Cs2OsO2F4 (space group #12), (010)-oriented surface, 6.3 Å film by DFT-r2SCAN → ionization potential 5.0 eV
scandium(III) iodide (space group #148), atomically thin sheet, 2 layers by HISS → ionization potential 7.3 eV
SnZrO3 (space group R-3), sheet, 2 layers by DFT-HSE06 → ionization potential 5.5 eV
AsSeCl, neutral Cl vacancy in a sheet, 36-atom cell by DFT-PBEsol (remark: doubtful) → ionization potential 4.6 eV
GaAlSb2 (space group I-42d), (110) surface, 4.3 Å film by MS0 → ionization potential 5.2 eV
K2PdS2 (space group Cmc21), (010) surface, 5.7 Å film by DFT (LDA) → ionization potential 2.9 eV
KZnP, (11-20) film, about 8 Å thick, with Na for the outermost K by DFT (LDA) → ionization potential 4.9 eV
Hf2Pt3S7Se3, neutral Se vacancy (site 1 of 3) in a sheet, 30-atom cell by DFT-r2SCAN (remark: doubtful) → ionization potential 5.5 eV
Sr2YSbO6 (space group R-3), (11-20) surface, 11.7 Å film by vdW-DF2 → ionization potential 5.8 eV
Cd2ZnSeTe2 (space group #36), (100)-oriented surface, 6.6 Å film by DFT-HSE06 → ionization potential 6.1 eV
CuAsO2, neutral V_O in a sheet, 32-atom cell by DFT-r2SCAN (remark: doubtful) → ionization potential 4.6 eV
MgSnBi2 (space group #122), (110)-oriented surface, 14.2 Å film by rev-vdW-DF2 → ionization potential 4.5 eV
RbLiPbCl6 (space group #149), (11-20)-oriented surface, 6.6 Å film by DFT-PBEsol → ionization potential 7.6 eV
ZnBi2O4 (space group #12), (010)-oriented surface, 8.5 Å film by BEEF-vdW → ionization potential 5.4 eV
Sr2CdTeO6 (space group #12), (010)-oriented surface, 8.6 Å film by HSEsol → ionization potential 7.1 eV
Ba2SrSn2Sb4 (space group C2/m), (010) surface, 5.3 Å film by DFT-r2SCAN → ionization potential 3.4 eV
WMoTe4 (space group #35), atomically thin sheet, 3 layers by MS1 → ionization potential 4.9 eV
Ca2MgSe3 (space group #71), (100)-oriented surface, 4.0 Å film by DFT-PBEsol → ionization potential 5.0 eV
artroeite (H2PbAlO2F3), (010)-oriented surface, 11.6 Å film by HSE12+SOC → ionization potential 8.0 eV
Li2BrI (space group #122), (110)-oriented surface, 10.7 Å film by HSEsol → ionization potential 7.4 eV
Ti3NiS6 (space group #148), (11-20)-oriented surface, 5.8 Å film by DFT-r2SCAN → ionization potential 5.3 eV
Cs2PbZn2S4 (space group C2/m), (010) surface, 8.1 Å film by PBEsol+D3(BJ) → ionization potential 4.0 eV
MgHg3SeTe3 (space group #160), (11-20)-oriented surface, 6.8 Å film by DFT-HSE06 → ionization potential 5.6 eV
Li2SrAg2P2 (space group #166), (10-11)-oriented surface, 3.7 Å film by DFT-HSE06 → ionization potential 3.3 eV
KNaSmNbO5 (space group #129), (100)-oriented surface, 8.5 Å film by DFT-PBEsol → ionization potential 2.9 eV
Sc2Ge2Te5 (space group #8), (010)-oriented surface, 5.8 Å film by DFT-r2SCAN → ionization potential 5.1 eV
titanium disulphide, atomically thin sheet by DFT-HSE06 → ionization potential 6.3 eV
HgGeSe (space group Pmn21), (110) surface, 16.6 Å film by DFT-r2SCAN → ionization potential 4.7 eV
Hf2SnSe5Te (space group #8), atomically thin sheet, 1 layer by MS-PBEl (remark: doubtful) → ionization potential 5.4 eV
SbSe2 (space group #12), atomically thin sheet, 1 layer by HSE12 → ionization potential 5.6 eV
Ba2GeNAs (space group #11), (010)-oriented surface, 4.2 Å film by HSE12 → ionization potential 3.4 eV
SiAsS (space group #2), atomically thin sheet, 1 layer by rev-vdW-DF2 → ionization potential 5.8 eV